SiH3OC(CH3)(CHC(CH3)(O)) adsorbed on Rh(211) by rev-vdW-DF2 (remark: a lower, chelated state may have been missed) => shortest bond from adsorbate C to surface Rh 2.10 Å, shortest bond from adsorbate O to surface Rh 2.08 Å, longest C-C bond length within the adsorbate 1.51 Å, longest C-O bond length within the adsorbate 1.44 Å, O-Si bond length within the adsorbate 1.70 Å, longest Si-H bond length within the adsorbate 1.49 Å